1. AlMg$_{2}$AgTe$_{4}$ (I-42m), temperature: 300, mass of: Al, mass: 107.9: Boltzmann equation in r2SCAN+rVV10, with Al's mass set to 107.9 relative coherence contribution to the lattice thermal conductivity at 300 K (BTE, r2SCAN, one element's mass changed) 2.60 %, four-phonon contribution to the total scattering rate of heat-carrying phonons at 300 K with one element's mass modified (BTE, r2SCAN) 24.8 %, κ-weighted median phonon MFP at 300 K with mass substitution on one element (Boltzmann transport, r2SCAN meta-GGA) 94.2 nm, BTE-calculated LTC along the a axis at 300 K using r2SCAN with one element assigned a different mass 2.69 W/(m·K), b-axis lattice thermal conductivity at 300 K (BTE, r2SCAN) with the atomic mass of one element changed 2.69 W/(m·K), c-axis lattice thermal conductivity at 300 K from the Boltzmann transport equation in r2SCAN with the atomic mass of one element altered 2.59 W/(m·K)
2. kesterite-type ZnAg$_{2}$GeS$_{4}$, temperature: 300, mass of: Ag, mass: 63.5: Boltzmann equation in r2SCAN, with Ag's mass set to 63.5 relative coherence contribution to the lattice thermal conductivity at 300 K (BTE, r2SCAN, one element's mass changed) 15.70 %, four-phonon contribution to the total scattering rate of heat-carrying phonons at 300 K with one element's mass modified (BTE, r2SCAN) 32.1 %, κ-weighted median phonon MFP at 300 K with mass substitution on one element (Boltzmann transport, r2SCAN meta-GGA) 10.3 nm, BTE-calculated LTC along the a axis at 300 K using r2SCAN with one element assigned a different mass 1.02 W/(m·K), b-axis lattice thermal conductivity at 300 K (BTE, r2SCAN) with the atomic mass of one element changed 1.02 W/(m·K), c-axis lattice thermal conductivity at 300 K from the Boltzmann transport equation in r2SCAN with the atomic mass of one element altered 0.90 W/(m·K)
3. Cu$_{2}$B$_{2}$SeS$_{3}$ (C2), temperature: 300, mass of: Cu, mass: 107.9: Boltzmann equation in r2SCAN, with Cu's mass set to 107.9 relative coherence contribution to the lattice thermal conductivity at 300 K (BTE, r2SCAN, one element's mass changed) 1.82 %, four-phonon contribution to the total scattering rate of heat-carrying phonons at 300 K with one element's mass modified (BTE, r2SCAN) 8.9 %, κ-weighted median phonon MFP at 300 K with mass substitution on one element (Boltzmann transport, r2SCAN meta-GGA) 246.4 nm, BTE-calculated LTC along the a axis at 300 K using r2SCAN with one element assigned a different mass 9.35 W/(m·K), b-axis lattice thermal conductivity at 300 K (BTE, r2SCAN) with the atomic mass of one element changed 7.53 W/(m·K), c-axis lattice thermal conductivity at 300 K from the Boltzmann transport equation in r2SCAN with the atomic mass of one element altered 8.95 W/(m·K)
4. PtNa$_{2}$O$_{2}$ (Immm), temperature: 300, mass of: Na, mass: 108.0: Boltzmann equation in r2SCAN, with Na's mass set to 108 relative coherence contribution to the lattice thermal conductivity at 300 K (BTE, r2SCAN, one element's mass changed) 1.39 %, four-phonon contribution to the total scattering rate of heat-carrying phonons at 300 K with one element's mass modified (BTE, r2SCAN) 18.1 %, κ-weighted median phonon MFP at 300 K with mass substitution on one element (Boltzmann transport, r2SCAN meta-GGA) 21.7 nm, BTE-calculated LTC along the a axis at 300 K using r2SCAN with one element assigned a different mass 21.27 W/(m·K), b-axis lattice thermal conductivity at 300 K (BTE, r2SCAN) with the atomic mass of one element changed 6.02 W/(m·K), c-axis lattice thermal conductivity at 300 K from the Boltzmann transport equation in r2SCAN with the atomic mass of one element altered 4.75 W/(m·K)
5. MgAg$_{2}$SiTeSe$_{3}$ (Cm), temperature: 300, mass of: Ag, mass: 63.5: Boltzmann equation in r2SCAN, with Ag's mass set to 63.5 relative coherence contribution to the lattice thermal conductivity at 300 K (BTE, r2SCAN, one element's mass changed) 16.65 %, four-phonon contribution to the total scattering rate of heat-carrying phonons at 300 K with one element's mass modified (BTE, r2SCAN) 27.3 %, κ-weighted median phonon MFP at 300 K with mass substitution on one element (Boltzmann transport, r2SCAN meta-GGA) 13.2 nm, BTE-calculated LTC along the a axis at 300 K using r2SCAN with one element assigned a different mass 0.91 W/(m·K), b-axis lattice thermal conductivity at 300 K (BTE, r2SCAN) with the atomic mass of one element changed 1.03 W/(m·K), c-axis lattice thermal conductivity at 300 K from the Boltzmann transport equation in r2SCAN with the atomic mass of one element altered 0.75 W/(m·K)
6. CeBa$_{3}$S$_{7}$ (Imm2), temperature: 300, mass of: S, mass: 79.0: Boltzmann equation in r2SCAN+rVV10, with S's mass set to 79 relative coherence contribution to the lattice thermal conductivity at 300 K (BTE, r2SCAN, one element's mass changed) 6.55 %, four-phonon contribution to the total scattering rate of heat-carrying phonons at 300 K with one element's mass modified (BTE, r2SCAN) 6.7 %, κ-weighted median phonon MFP at 300 K with mass substitution on one element (Boltzmann transport, r2SCAN meta-GGA) 30.3 nm, BTE-calculated LTC along the a axis at 300 K using r2SCAN with one element assigned a different mass 2.23 W/(m·K), b-axis lattice thermal conductivity at 300 K (BTE, r2SCAN) with the atomic mass of one element changed 1.96 W/(m·K), c-axis lattice thermal conductivity at 300 K from the Boltzmann transport equation in r2SCAN with the atomic mass of one element altered 1.53 W/(m·K)
7. AlZnAsTe (R3m), temperature: 300, mass of: As, mass: 121.8: Boltzmann equation in r2SCAN+rVV10, with As's mass set to 121.8 relative coherence contribution to the lattice thermal conductivity at 300 K (BTE, r2SCAN, one element's mass changed) 0.24 %, four-phonon contribution to the total scattering rate of heat-carrying phonons at 300 K with one element's mass modified (BTE, r2SCAN) 14.6 %, κ-weighted median phonon MFP at 300 K with mass substitution on one element (Boltzmann transport, r2SCAN meta-GGA) 107.6 nm, BTE-calculated LTC along the a axis at 300 K using r2SCAN with one element assigned a different mass 25.06 W/(m·K), b-axis lattice thermal conductivity at 300 K (BTE, r2SCAN) with the atomic mass of one element changed 25.06 W/(m·K), c-axis lattice thermal conductivity at 300 K from the Boltzmann transport equation in r2SCAN with the atomic mass of one element altered 19.59 W/(m·K)
8. ScTlSe$_{2}$ (R-3m), temperature: 300, mass of: Se, mass: 32.1: Boltzmann equation in r2SCAN+rVV10, with Se's mass set to 32.1 relative coherence contribution to the lattice thermal conductivity at 300 K (BTE, r2SCAN, one element's mass changed) 5.46 %, four-phonon contribution to the total scattering rate of heat-carrying phonons at 300 K with one element's mass modified (BTE, r2SCAN) 29.0 %, κ-weighted median phonon MFP at 300 K with mass substitution on one element (Boltzmann transport, r2SCAN meta-GGA) 5.9 nm, BTE-calculated LTC along the a axis at 300 K using r2SCAN with one element assigned a different mass 2.66 W/(m·K), b-axis lattice thermal conductivity at 300 K (BTE, r2SCAN) with the atomic mass of one element changed 2.66 W/(m·K), c-axis lattice thermal conductivity at 300 K from the Boltzmann transport equation in r2SCAN with the atomic mass of one element altered 1.72 W/(m·K)